Computed values

| formula | space group | case | theory | calculated direct gap Eg,dir [eV] |
|---|---|---|---|---|
| W3Se4STe | Cm | pressurized to 4 GPa | HSE06+D3(BJ) | 2.024 |